Calculated properties

InTaS2Se2 (001) in P21/c, monoclinic (t_film = 9.5 Å) was studied in DFT-PBEsol, where its ⟨d_NN⟩ equals 2.437 Å, its film thickness t from the outermost nuclear positions equals 9.704 Å and its minimum interatomic distance equals 2.230 Å.